Compound & Symmetry & Theory & Result \\
\hline
Ti$_{3}$Ge$_{2}$ & P4/mbm, #127 & r²SCAN & ħω_p 2.22 eV; rms band velocity at the Fermi level 2.16 ×10⁵ m/s; product of electrical resistivity ρ and carrier mean free path λ 23.3 ×10⁻¹⁶ Ω m²; smallest principal plasma frequency 2.09 eV; plasma frequency along the direction where it is highest 2.28 eV; product of bulk resistivity and mean free path (ρ$_{0λ}$) along the optimal axis 22.5 ×10⁻¹⁶ Ω m² \\
Nb$_{6}$RhPt & Pm-3, #200 & r²SCAN & L* value 85; redness (a*) -3; CIELAB b* 0.00; CIELAB chroma C* 3 \\
C$_{9}$H$_{7}$FO$_{2}$S & P-1, #2 & r2SCAN+rVV10 & main component V$_{zz}$ of the EFG tensor at S -0.95 ×10²¹ V/m²; sulfur electric field gradient (EFG) asymmetry parameter 0.61; absolute value of the nuclear quadrupole coupling constant of sulfur 1.59 MHz; frequency of the uppermost S NQR line 0.843 MHz; main component V$_{zz}$ of the EFG tensor at F 27.1 ×10²¹ V/m²; fluorine electric field gradient (EFG) asymmetry parameter 0.20 \\
CaIn$_{2}$Bi$_{2}$ & Cmcm, #63 & r2SCAN+rVV10 & 5s orbital population per In atom (occupied states) 1.4; centre of gravity of the occupied In 5s states with respect to the Fermi energy -4.53 eV; 5p orbital population per In atom (occupied states) 1.7; 6s orbital population per Bi atom (occupied states) 1.8; centre of gravity of the occupied Bi 6s states with respect to the Fermi energy -10.77 eV; 6p orbital population per Bi atom (occupied states) 3.6 \\